DFT results

Formula & Case & Theory & Remark & Lowest segregation energy relative to the same kind of site in bulk NiSi (negative if bound) [eV] \\
\hline
Co_Si substitutional defect at the (101) twin boundary of MnP-type NiSi & number of solute atoms per unit GB area = 0.99 nm⁻² & RPBE & not checked against measurements; a lower structure may exist & -0.30 \\